First-principles data

r²SCAN+D4 gives LiSbS$_2$ (space group R$\bar{3}$) a net magnetic moment μ of 0.0 Bohr magnetons per atom.
r²SCAN gives SrLu3Zr8N12 (space group P2/m) a formation enthalpy of -1.9 eV atom⁻¹.
r²SCAN predicts that intermetallic Nb$_3$Ga$_2$ (space group P4/mbm) has a net magnetic moment μ of 0.0 Bohr magnetons per atom.
r²SCAN gives indium gallium nitride (In$_5$Ga$_3$N$_8$) (space group P$\bar{4}$) a net magnetic moment μ of 0.0 Bohr magnetons per atom.
r²SCAN+rVV10 predicts that the (20$\bar{1}$) face of zinc platinum oxide (Zn$_2$PtO$_4$) (space group Cm) (remark: may be polar) has a surface energy per unit area of 1.6 J/m^2.
GGA-PBEsol predicts that the (105) face of zirconium silver hydride (Zr$_5$Ag$_2$H$_8$) (space group I4/mmm) has a surface energy per unit area of 1.6 J/m^2.
r²SCAN+rVV10 gives PbGa$_3$Te$_3$I$_2$ (space group P3m1) a volume of 34 Å3/atom.
r²SCAN gives SrMgSi2O6 (space group C2/c) a net magnetic moment μ of 0.0 Bohr magnetons per atom.
r²SCAN gives zirconium aluminum oxide (Zr$_3$Al$_2$O) (space group P4$_1$32) a calculated band gap of 0.0 eV.
r²SCAN predicts that intermetallic Ir$_2$Ga$_2$Sn (space group P6$_3$/mmc) has a volume of 18 Å3/atom.
r²SCAN predicts that Li$_8$P$_2$Se (013) (space group Immm) has a surface energy per unit area of 0.5 J/m^2.
r²SCAN gives lutetium indium oxide (Lu$_2$In$_4$O$_9$) (space group P6$_3$cm) a formation enthalpy of -2.5 eV atom⁻¹.
r²SCAN gives La4IrCu2Si3HCl (space group R3m) a density of 6.54 g cm⁻³, a cohesive energy of the solid of 5.00 eV atom⁻¹ and a density of states at the Fermi level of 0.42 per eV per atom.
a fit to the RPA's screening (on r²SCAN's bands) gives mercury cadmium fluoride (HgCd$_2$F$_6$) (space group P3$_1$12) an inverse screening length of 1.44 Å⁻¹.
r²SCAN gives interstitial copper in indium nitride (InN) (space group P4$_2$/mnm) (remark: may include the filling of a band) a Cu binding energy (one added atom) of -1.88 eV.
r²SCAN predicts that the (131) face of zirconium tungsten carbide (Zr$_2$WC$_3$) (space group C2/m) has a work function Φ of 3.3 eV.
r²SCAN predicts that intermetallic MgFe$_2$Ir$_4$Al (100) (space group P4/mmm) has a surface energy per unit area of 2.4 J/m^2.
r²SCAN (on a learned potential's structures, which DFT didn't relax again where its forces were small, with any size correction from that potential's own relaxations) predicts that copper vanadium oxide (CuV$_2$O$_6$) (space group P2$_1$/c) (ion: O, by: vacancy, directions: 1) has a diffusion barrier of oxygen vacancies along the easiest route of 0.15 eV.
GGA-PBEsol gives RbZn$_4$SbTe$_3$O$_{16}$ (space group P2/m) a volume of 14 Å3/atom.
r²SCAN predicts that intermetallic YCr$_4$Ga$_8$ (space group I4/mmm) has a formation enthalpy of -0.2 eV atom⁻¹.
r²SCAN predicts that niobium nickel beryllium silicide (Nb$_8$NiBeSi$_2$) (space group P422) has a bulk elastic modulus of 196 GPa.
r²SCAN gives Li$_2$Mg$_3$Ti$_5$O$_3$N$_5$F$_2$ (space group P4/mmm) a formation enthalpy of -2.5 eV atom⁻¹.
r²SCAN predicts that CrB-type ScSi has an average formation energy E$_f$ for a vacancy set of 2.13 eV.
HSE predicts that lutetium bismuth magnesium oxide (LuBiMg$_2$O$_6$) (space group R3) has a calculated E$_g$^dir of 3.39 eV.
r²SCAN gives the (0001) face of thallium hafnium nitride (Tl$_2$Hf$_7$N$_6$) (space group R$\bar{3}$m) a surface energy per unit area of 0.2 J/m^2.
r²SCAN gives TlDy15O23(O2) (space group P1) a density of 8.38 g cm⁻³ and a decomposition energy ΔE$_d$ (compound minus competing phases) of 26 meV/atom.
r²SCAN+rVV10 gives CsZn4Ga5Te3Se3S6 (101) (space group P1) a surface energy per unit area of 0.6 J/m^2.
HSE gives Zn(OH)F (space group P2$_1$2$_1$2$_1$) a calculated E$_g$^dir of 5.28 eV and a density of 4.62 g cm⁻³.
r²SCAN gives intermetallic Ta$_3$Co$_2$Hg$_2$ (space group I4/mmm) a site magnetic moment (max.) of 1.65 μ_B, a saturation magnetization of 0.00 T, an absolute DOS spin polarization at E$_F$ of 0.00 % and a lowest energy among non-FM spin configurations, referenced to FM of -5 meV per magnetic atom.
r²SCAN predicts that manganese iron cobalt antimonide (MnFeCoSb) (space group P2$_1$/m) has a bulk elastic modulus of 98 GPa.
r²SCAN gives strontium palladium sulfide (SrPd$_3$S$_4$) (space group Pm$\bar{3}$n) an elastic shear modulus of 40 GPa and a Young's modulus of 107 GPa.
HSE predicts that strontium lead iridium oxide (Sr$_9$Pb$_3$Ir$_8$O$_{36}$) (space group R32) (remark: the magnetic order is undecided) has a site magnetic moment (max.) of 1.10 μ_B, a saturation magnetization of 0.00 T and a lowest energy among non-FM spin configurations, referenced to FM of -70 meV per magnetic atom.